Simulation summary

According to r2SCAN+U shifted to the HSE06 gap, Bi4Mn3ScO12 in C2 has a refractive index nb at 589 nm of 2.63, a RI (λ = 589 nm, ⊥ ab plane) of 2.67 and a refractive index for 589 nm light polarised parallel to the a-axis of 2.77. At the r2SCAN+rVV10 level, CuZn2F8 in P-1 shows a density of states effective mass for electrons of 20 mₑ, an effective DOS Nc (T = 300 K) of 2.3e+21 cm⁻³, an energy offset of the next same-spin conduction band of 0.56 eV, a hole effective mass mh* of 5.4 mₑ, a mh* (DOS) of 9.2 mₑ and a hole effective density of states (Nv) at room temperature of 7e+20 cm⁻³.